We ran PBEsol on rhombohedral NiCu2Al (#160) and found that its volume is 11.9 Å³/atom. When Hf2CSe MAX phase(11-20) (5.1 Å thick) is calculated with HSEsol, the work function is 3.73 eV. We ran r2SCAN+SOC on a neutral interstitial lithium atom (Li_{i}) in monoclinic SnHf2MoS8 (#12) (24 atoms/cell) and found that its density of states within about 0.4 eV of the Fermi level is 0.368 states/eV per atom. We ran r2SCAN on cubic PbPo(110) (#225) (11.6 Å thick) and found that its surface energy is 0.37 J/m2. When the (110) surface of Cs2Zn2STe2 (C2/m) (4.1 Å film) is calculated with r2SCAN, the electron affinity is 1.35 eV. We ran r2SCAN on rhombohedral LiN3(11-20) (#166) (8.1 Å thick) and found that its ionization energy is 6.12 eV. When trigonal Nb2CuCS2 (#156) is calculated with PBEsol+DMFT, the largest lasting moment of a d shell in the paramagnet is 0.050 μB and the largest instantaneous moment of a d shell is 1.675 μB. We ran GAM on tetragonal ordered In0.5Ga0.5As (#121) and found that its energy of formation is -0.20 eV/atom. When gallium on the cadmium site (Ga_{Cd}) in monoclinic Cd2Sn2PAs3 (#5) (1 out of 8) is calculated with r2SCAN, the lattice constant a is 13.31 Å, the lattice constant b is 6.089 Å, the lattice constant c is 6.071 Å, the mean distance from the doped site to its 4 nearest neighbours is 2.486 Å and the change in volume per atom is -0.468 %. When a (100)-oriented film of Rb2AuCuTe2 (~8 Å thick, indexed on the ordered crystal's axes, outermost Rb replaced by K) is calculated with HSE06, the share of 193 nm light that the free film absorbs is 11.83 %. When the (110) surface of CdBiS2Cl (C2/m) (11.3 Å film) is calculated with HSE06, the mean distance to the nearest neighbour is 2.561 Å, the distance between the film's outermost nuclei is 10.53 Å and the shortest distance between two atoms is 2.521 Å. We ran v2-sregTM on iodine on the selenium site (I_{Se}) (site 1 of 2) in trigonal TiPt2S2Se4 (#164) (1 out of 16) and found that its density of states within about 0.4 eV of the Fermi level is 0.428 states/eV per atom.